Calculations on the thermal Mo ALD recipe on Mo(110) with the acetylacetonate MoO₂(C5H7O2)2 dosed first and NH₃ second (doses: 10 Pa for 2 s then 100 Pa for 10 s, with 5 s purges, acac: acetylacetonate) with a mean-field microkinetic model on rev-vdW-DF2 (worse than guessing on published processes) (remark: this model missed its lab check; the model has no sink for the precursor's carbon, so any that stays limits growth; no growth of Mo, with solid C favoured; that may be false, as this functional puts deposition too far uphill; not yet steady) yield a net GPC (Mo, 100 °C) of 0.00 atoms/nm² and a net GPC (Mo, 400 °C) of 0.0075 atoms/nm².

Calculations on thermal ALD of Mo3Si on Si-terminated Mo3Si(110) from MoCl5, then SiH3Cl (doses: 10 Pa for 2 s then 100 Pa for 10 s, with 5 s purges) with a mean-field microkinetic model on r2SCAN+rVV10//rev-vdW-DF2 (worse than guessing on published processes) (remark: this model missed its lab check; some by-products' volatility is assumed; no growth of Mo3Si; that may be false, as this functional puts deposition too far uphill; the amount may depend on the film's assumed reach) yield a net GPC (Mo, 100 °C) of 0.00 atoms/nm², a net GPC (Si, 100 °C) of 0.00 atoms/nm², a net GPC (Mo, 200 °C) of 0.00 atoms/nm² and a net GPC (Si, 200 °C) of 0.00 atoms/nm².

Calculations on thermal ALD of MoSi2 on Si-terminated tetragonal MoSi2(112) from MoCl5, then SiH4 (doses: 10 Pa for 2 s then 100 Pa for 10 s, with 5 s purges) with a mean-field microkinetic model on optB88-vdW//rev-vdW-DF2 (worse than guessing on published processes) (remark: this model missed its lab check; some by-products' volatility is assumed; saturation is unsure, as dense layers rebuild the surface; no growth of MoSi2, with solid MoCl2 favoured; that may be false, as this functional puts deposition too far uphill; not yet steady) yield a net GPC (Mo, 100 °C) of 0.00 atoms/nm² and a net GPC (Si, 100 °C) of -0.012 atoms/nm².